Calculated properties

| compound | space group | case | functional | remark | formation enthalpy [eV] |
|---|---|---|---|---|---|
| monoclinic ThZrTiO6 | No. 8 | Ti_Th^{0}, 36-atom supercell, elemental reference states | MACE-MPA-0+D3(BJ) (machine-learned potential) | - | 4.21 |
| SrAlVO5 | C2/c | neutral O vacancy (4-fold site), 32-atom cell, from the pure elements | r2SCAN | - | 5.58 |
| triclinic Hf2Zr2S3Se5 | No. 1 | Vac_S^{0} (site 3 of 3), 24-atom supercell, elemental reference states | rVV10 | - | 4.19 |
| ZrSn4S4Se6 | P3m1 | neutral S vacancy (site 3 of 4), 45-atom cell, from the pure elements | rVV10 | - | 1.20 |
| monoclinic Cd3ZnSn2O8 | No. 6 | Vac_O^{0} (site 3 of 8), 28-atom supercell, elemental reference states | HSE06 | doubtful: it includes the strain energy of another functional's geometry | 3.69 |
| orthorhombic CdZn3STe3 | No. 25 | S_Te^{0} (next to 1 Cd and 3 Zn), 32-atom supercell, elemental reference states | PBEsol | - | -0.62 |
| tetragonal ZrRhAl2 | No. 123 | Zr_i^{0}, 32-atom supercell, elemental reference states | r2SCAN | - | 4.61 |
| hcp Ba | P63/mmc | neutral He interstitial, 36-atom cell, from the pure elements | PET-OMAD-S (machine-learned potential) | - | 0.82 |
| Hf2PdAl3 | P63/mmc | neutral Hf vacancy, 36-atom cell, from the pure elements | PET-OMat-S (machine-learned potential) | - | 2.31 |
| tetragonal CaTiIr2Ge | No. 119 | Ti_Ca^{0}, 25-atom supercell, elemental reference states | optB88-vdW | doubtful: it includes the strain energy of another functional's geometry | 1.17 |
| tetragonal Y3TaPt12 | No. 123 | Pt_Y^{0} (site 2 of 2), 32-atom supercell, elemental reference states | r2SCAN+SOC | doubtful: it includes the strain energy of another functional's geometry | 4.65 |
| tetragonal Au5AgGa | No. 123 | Vac_Ag^{0}, 28-atom supercell, elemental reference states | r2SCAN+SOC | doubtful: it includes the strain energy of another functional's geometry | 0.67 |
| monoclinic BaPt3 | No. 12 | Vac_Pt^{0} (site 3 of 3), in the platinum-rich limit, using a cell of 36 atoms | MACE-MPA-0 (machine-learned potential) | - | 1.53 |
| triclinic In2AlBSb4 | No. 1 | Vac_B^{0}, 32-atom supercell, elemental reference states | N12 | doubtful: it includes the strain energy of another functional's geometry | -1.36 |
| orthorhombic GaAl3Sb4 | No. 38 | Vac_Sb^{0} (next to 2 Al and 2 Ga), 32-atom supercell, elemental reference states | r2SCAN | - | 3.67 |
| trigonal NiCuIn3 | No. 156 | Cu_Ni^{0}, 30-atom supercell, elemental reference states | optPBE-vdW | doubtful: it includes the strain energy of another functional's geometry | 0.78 |